Computed values

A two-dimensional (2D) nanosheet of MoSSe was studied in DFT-PBE (remark: doubtful), where its electron affinity (EA) equals 3.57 eV.